DFT (r2SCAN) run on trigonal Sc2Ir3Zn (P-3m1) finished: Bader volume averaged over Sc sites = 9.0 Å³, Bader volume averaged over Ir sites = 21.2 Å³, Bader volume averaged over Zn sites = 11.1 Å³